Compound & System & Functional & Remark & Result \\
\hline
bare AlN(10-10) & N atom (in C2H6N; bonded to H and 2 C, and to Al of the surface) of reacted Sn(NMe2)4 (split into C4H12N2Sn (on Al and N), C2H6N (on Al and N) and C2H6N (on Al)), coverage 0.59 per nm² & r2SCAN ΔSCF on r2SCAN+rVV10 geometries & its lab check passed, but had no case like this; other products may be lower & N 1s binding energy (referenced to the vacuum level of the adsorbate-free surface, calibrated to one measured line) 405.29 eV; N 1s BE shift from the substrate signal 4.18 eV; initial-state contribution to the N 1s core-level shift relative to the substrate peak 3.47 eV; N 1s core-level shift from the substrate line (final-state part only) 0.71 eV \\
bare TiN(111), ending in Ti & etch step SF6(g) → 6 F (each on 3 Ti) + S (on 3 Ti) (SF6 breaking its S-F bond), 0.93 nm² cell & r2SCAN+rVV10 & r2SCAN+rVV10's magnetism here may be an artefact & ΔE$_{ZPE}$ for the reaction, from isolated reactants to product -0.17 eV \\